First-principles data

r2SCAN-D4/SMD//B3LYP-D4 run on the aqueous cleavage of the Si-O bond of Si(OSiH3)3-OH (a cluster model of SiO2) by water (helped by F⁻), 3 further explicit waters, etchant at 1 mol/L, associative path (remark: this method missed its lab check) finished: Gibbs free energy of the reactant complex relative to the separated reactants at 25 °C = 10.0 kJ/mol, free energy of TS1 with respect to the isolated reactants at 25 °C (Si–O formation with 2 H transfers) = 58.2 kJ/mol, Gibbs free energy of the first intermediate (adduct) relative to the separated reactants at 25 °C = 48.7 kJ/mol, TS2 free energy vs. free reactants (2 H transfers, 25 °C) = 53.9 kJ/mol, second-intermediate free energy referenced to the free reactants (adduct, 25 °C) = 47.8 kJ/mol, Gibbs free energy of TS3 (Si-O bond cleavage) relative to the separated reactants at 25 °C = 50.5 kJ/mol